First-principles data

formula	symmetry	system	theory	remark	result
Ba2BN2F	Pnma	Be on B's site	r2SCAN with HSE06 band edges	-	PL band width W(300 K) for electron capture by the 0 state 0.47 eV
InGa2Sb3	Cc	point defect Sb_In	r2SCAN+rVV10 with HSE06 band edges	further charges may be stable	E(2+/+) - E_VBM 0.24 eV; E_CBM - E(2+/+) 0.41 eV
Tb5Sb3	P63/mcm	(10-11) slab, terminated by half a plane of Tb, with Sb beneath	r2SCAN+rVV10	-	half the trace of the surface stress tensor (tensile positive) 1.2 N/m
CdMoTeO6	P-421m	point defect Sb_Te	DFT-HSE06	-	E(+/-) - E_VBM 1.95 eV; E_CBM - E(+/-) 2.37 eV